Simulation summary

| Crystal | Space group | Case | Functional | Remark | Result |
|---|---|---|---|---|---|
| ZnSiN2 | R-3m | at 6 GPa | HSE06@PBE | - | calculated minimum direct band gap 4.442 eV |
| Hf2CrMn3 | R-3m | +0.75% uniaxial strain along [1-100] | PBEsol | without LO-TO splitting | maximum zone-center phonon frequency (no LO-TO splitting) 350 cm-1 |
| In4AlGaN6 | Pm | -1% uniaxial strain along [100] | PBEsol | - | strain energy per atom 0.777 meV/atom; uniaxial stress (tension positive) -1.788 GPa |
| Al5As4Sb | I-4 | - | r2SCAN | - | direction-averaged hole mass m_h (harmonic mean) 0.257 m0 |
| VIr2Zn | P4/mmm | - | PBEsol | - | near-Fermi-level density of states (DOS, window half-width ≈ 0.2 eV) 0.750 states/eV per atom; average band velocity magnitude at E_F 5.055 10⁵ m/s; Voigt–Reuss–Hill shear modulus 104.3 GPa; VRH-averaged elastic modulus E 274.9 GPa; elastic modulus C11 433.9 GPa; elastic modulus C12 131.5 GPa |
| AcCuF6 | C2/m | at 2.5 GPa | r2SCAN+rVV10 | - | max. atomic spin moment m_s 1.237 μ_B |
| Gd3ZrO | P-4m2 | -4.5% uniaxial strain along [001], other dimensions held | r2SCAN | - | magnetic moment 0.0 μB/atom |
| Hg3NI3 | Pm | - | AM05 | - | lowest ω_opt(Γ) (< 0 if imaginary) 11.88 cm-1 |